Q: What does rev-vdW-DF2 give for InAg [#194]?
A: The calculated band gap is 0.00 eV.

Q: What does rev-vdW-DF2 give for La2RhPtGa6 [#38]?
A: The density of states within about 0.4 eV of the Fermi level is 0.506 states/eV per atom.

Task: estimate the LAK result for Hf2GaO [P63/mmc].
Answer: volume 15.6 Å³ per atom

Task: estimate the GGA-PBEsol result for MgTiCuZn [#216] (+3% equibiaxial strain in (110), other strain components zero).
Answer: lowest optical phonon at the zone centre (negative if imaginary) 100.3 cm⁻¹